{"formula": "Tl3IBr2", "sg": "Immm", "xc": "BEEF-vdW", "computed Eg^dir [eV]": 2.502}
{"formula": "AlB2P3", "sg": "P3m1", "case": "-0.75% uniaxial strain along [0001]", "xc": "hybrid DFT (HSE06)", "computed Eg^dir [eV]": 2.314, "energy relative to the unstrained structure [meV atom⁻¹]": 0.829, "longitudinal stress in uniaxial tension (+) or compression (−) [GPa]": -2.449}
{"formula": "ordered Ga0.4Al0.6P0.6As0.4", "sg": "Imm2", "xc": "DFT (LDA)", "remark": "doubtful: it includes the strain energy of another functional's geometry", "formation energy from the elements [eV per atom]": -0.5}
{"formula": "ordered Zr2Sn0.75Ge0.25", "sg": "I4mm", "xc": "PET-OMat-S (machine-learned potential)", "bulk modulus B0 [GPa]": 101}
{"formula": "NaMg2GaO4", "sg": "I-42m", "xc": "DFT (PBEsol)", "remark": "doubtful: it relaxed to a cell whose proportions differ from the given one's by over 8%", "electron effective mass [m_0]": 0.32}
{"formula": "Co2Ni3Ag", "sg": "P4/mmm", "case": "-1.5% biaxial strain in the (001) plane", "xc": "DFT (r2SCAN)", "computed VBM–CBM gap [eV]": 0.0}
{"formula": "GeSbSe3", "sg": "R-3", "case": "in the SiSbSe3 lattice", "xc": "SevenNet-0+D3(BJ) (machine-learned potential)", "lowest zone-centre optic mode frequency (negative when imaginary) [cm-1]": 34.09}
{"formula": "ordered AgIn0.5Ga0.5", "sg": "P4/mmm", "xc": "hybrid DFT (HSE06)", "density of states within about 0.2 eV of the Fermi energy [states/eV per atom]": 0.269, "elastic stiffness c11 [GPa]": 100.6, "elastic stiffness c12 [GPa]": 56.21, "elastic stiffness c13 [GPa]": 48.88, "elastic stiffness c33 [GPa]": 89.71, "elastic stiffness c44 [GPa]": -7.68}
{"formula": "Pb5Au2O8", "sg": "I4/mmm", "xc": "DFT (r2SCAN)", "cell volume per atom [Å^3/atom]": 16}
{"formula": "Ti2GaSn", "sg": "I-4m2", "xc": "rSCAN", "density of states within about 0.2 eV of the Fermi energy [states/eV per atom]": 0.606, "average Fermi velocity [10⁵ m/s]": 3.575}
{"formula": "MgSc2O", "sg": "R-3m", "xc": "vdW-DF3-opt1", "cell volume per atom [Å^3/atom]": 17}
{"formula": "MgSiN2", "sg": "I-42d", "case": "on the lattice of CdSiN2", "xc": "DFT (r2SCAN)", "lowest zone-centre optic mode frequency (negative when imaginary) [cm-1]": 242.5, "mean high-frequency relative permittivity": 4.338, "orientationally averaged refractive index in the long-wavelength limit": 2.083, "double refraction (ne − no)": 0.060}
{"formula": "Au2AlBSe4", "sg": "I-4", "xc": "DFT (LDA)", "computed VBM–CBM gap [eV]": 0.3}
{"formula": "NaSnIrH6", "sg": "P3m1", "xc": "DFT (PBEsol)", "lowest zone-centre optic mode frequency (negative when imaginary) [cm-1]": 54.79, "mean high-frequency relative permittivity": 7.743, "orientationally averaged refractive index in the long-wavelength limit": 2.783}
{"formula": "TaMn2", "sg": "I4/mmm", "xc": "DFT (PBEsol)", "computed VBM–CBM gap [eV]": 0.0}
{"formula": "VFe2ZnN", "sg": "P4/mmm", "xc": "DFT (r2SCAN)", "remark": "not the ground state", "cell volume per atom [Å^3/atom]": 11}